Calculated properties

When ZnCa2Si3 (space group Fmmm, orthorhombic) is calculated with r2SCAN meta-GGA, the nearest neighbours (Si–Si) is 2.33 Å, the nearest neighbours (Zn–Si) is 2.33 Å, the nearest neighbours (Ca–Si) is 3.16 Å and the nearest neighbours (Ca–Zn) is 3.20 Å. We ran r2SCAN meta-GGA on Zn3Mg2Ba (space group Cmcm, orthorhombic) and found that its nearest neighbours (Zn–Zn) is 2.51 Å, its nearest neighbours (Mg–Zn) is 2.76 Å and its nearest neighbours (Ba–Zn) is 3.56 Å. We ran r2SCAN meta-GGA on ZnNiSc2 (space group P4/mmm, tetragonal) and found that its nearest neighbours (Sc–Ni) is 2.80 Å and its nearest neighbours (Sc–Zn) is 2.80 Å. When DyNaP2S6 (space group P-1, triclinic) is calculated with r2SCAN meta-GGA, the nearest neighbours (P–S) is 2.01 Å, the nearest neighbours (Dy–S) is 2.77 Å and the nearest neighbours (Na–S) is 2.86 Å. We ran r2SCAN meta-GGA on MgTe6O13 (space group R-3, rhombohedral) and found that its nearest neighbours (Te–O) is 1.86 Å and its nearest neighbours (Mg–O) is 2.07 Å. We ran r2SCAN meta-GGA on LaRuPtGa2 (space group P4/nmm) and found that its nearest neighbours (Ru–Ga) is 2.50 Å, its nearest neighbours (Pt–Ga) is 2.53 Å and its nearest neighbours (La–Ru) is 3.12 Å. When BiHf4As2P (space group P-6m2, hexagonal) is calculated with r2SCAN meta-GGA, the nearest neighbours (Hf–As) is 2.63 Å, the nearest neighbours (Hf–P) is 2.72 Å and the nearest neighbours (Hf–Bi) is 2.99 Å. We ran r²SCAN+U on MnLi3F5 (space group P-1, triclinic) and found that its nearest neighbours (Li–F) is 1.81 Å and its nearest neighbours (Mn–F) is 2.04 Å. When NaZn13-type Cu13La is calculated with r2SCAN meta-GGA, the nearest neighbours (Cu–Cu) is 2.45 Å and the nearest neighbours (La–Cu) is 3.35 Å. We ran r2SCAN meta-GGA on ScCaF5 (space group Immm, orthorhombic) and found that its nearest neighbours (Sc–F) is 1.99 Å and its nearest neighbours (Ca–F) is 2.18 Å. We ran r²SCAN+rVV10 on BaThS3 (space group Pnma) and found that its nearest neighbours (Th–S) is 2.73 Å and its nearest neighbours (Ba–S) is 3.06 Å. When C6H9N3O5S (space group Cc, monoclinic) is calculated with r²SCAN+rVV10, the nearest neighbours (H–N) is 1.02 Å, the nearest neighbours (C–H) is 1.08 Å, the nearest neighbours (O–N) is 1.24 Å, the nearest neighbours (C–C) is 1.39 Å and the nearest neighbours (O–S) is 1.44 Å. We ran r2SCAN meta-GGA on MnVZr (space group Amm2, orthorhombic) and found that its nearest neighbours (V–V) is 2.51 Å, its nearest neighbours (V–Mn) is 2.55 Å, its nearest neighbours (Zr–V) is 2.97 Å and its nearest neighbours (Zr–Mn) is 2.98 Å. When Ir3MnZr4 (space group I4/mmm, tetragonal) is calculated with r2SCAN meta-GGA, the nearest neighbours (Zr–Ir) is 2.74 Å and the nearest neighbours (Zr–Mn) is 2.87 Å. We ran r²SCAN+rVV10 on Ca4RaTe5 (space group C2/m, monoclinic) and found that its nearest neighbours (Ca–Te) is 3.14 Å and its nearest neighbours (Ra–Te) is 3.44 Å. We ran r2SCAN meta-GGA on LiScTl2 (space group P4/mmm) and found that its nearest neighbours (Li–Tl) is 3.06 Å and its nearest neighbours (Sc–Tl) is 3.06 Å. We ran r2SCAN meta-GGA on CuTi6Se2 (space group P-62m, hexagonal) and found that its nearest neighbours (Ti–Cu) is 2.44 Å and its nearest neighbours (Ti–Se) is 2.62 Å. When RuTl6F12 (space group P-1, triclinic) is calculated with r2SCAN meta-GGA, the nearest neighbours (Ru–F) is 1.86 Å and the nearest neighbours (Tl–F) is 2.11 Å. When AlAuCuHf (space group F-43m, cubic) is calculated with r2SCAN meta-GGA, the nearest neighbours (Cu–Al) is 2.77 Å, the nearest neighbours (Hf–Au) is 2.77 Å and the nearest neighbours (Hf–Cu) is 2.77 Å. We ran r²SCAN+rVV10 on Pt3P2S8 (space group P-3m1, trigonal) and found that its nearest neighbours (P–S) is 1.90 Å and its nearest neighbours (Pt–S) is 2.33 Å. We ran r2SCAN meta-GGA on La6CoAg2N (space group P21/c) and found that its nearest neighbours (La–N) is 2.58 Å, its nearest neighbours (La–Co) is 2.69 Å and its nearest neighbours (La–Ag) is 3.15 Å. We ran r2SCAN meta-GGA on Ga6Ir7Hf4 (space group Im-3m, cubic) and found that its nearest neighbours (Ir–Ga) is 2.50 Å and its nearest neighbours (Hf–Ir) is 2.88 Å. When Ag2CuPd9 (space group P4/mmm, tetragonal) is calculated with r2SCAN meta-GGA, the nearest neighbours (Pd–Cu) is 2.70 Å, the nearest neighbours (Pd–Pd) is 2.70 Å and the nearest neighbours (Pd–Ag) is 2.77 Å. We ran r²SCAN+rVV10 on CsAgHfS3 (space group P21/m) and found that its nearest neighbours (Ag–S) is 2.49 Å, its nearest neighbours (Hf–S) is 2.50 Å and its nearest neighbours (Cs–S) is 3.44 Å.